Q: What does transition-state theory on HSE06-D3(BJ)//r²SCAN+rVV10 with a ωB97M-V cluster correction give for the etch step (*Ge)(*GeH)2Ge• + COF2(g) → (*Ge)(*GeH)2GeF + COF(g) (the dangling bond taking F from COF2) on H-Ge(110) surface with each top Ge atom singly terminated (periodic slab with a lateral area of 1.36 nm²) (remark: r2SCAN+rVV10 missed its lab check on barriers; semilocal DFT tends to lower or remove radicals' barriers)?
A: The common logarithm of the rate in s⁻¹ per empty site for crossing the barrier from the gas at 1 Torr and 25 °C is -22.8, the common logarithm of the rate in s⁻¹ per empty site for crossing the barrier from the gas at 1 Torr and 250 °C is -11.7, the common logarithm of the rate in s⁻¹ per empty site for crossing the barrier from the gas at 1 Torr and 600 °C is -5.5, the log10 of the rate constant in s⁻¹ for passage from the adsorbed state through the TS at 25 °C is -14.6 and the log10 of the rate constant in s⁻¹ for passage from the adsorbed state through the TS at 250 °C is -2.8.

Q: What does r²SCAN+rVV10 give for the reaction Ga* + 3 F* + 3 CH3SH(g) → Ga vacancy + Ga(SCH3)3(g) + 3 HF(g) at a top Ga atom (originally bonded to 5 F) on GaF3(01-12) at its fivefold site (lateral cell area of 2.01 nm²) (remark: this method missed its lab check on which materials etch)?
A: The net reaction energy per atom removed is 4.28 eV.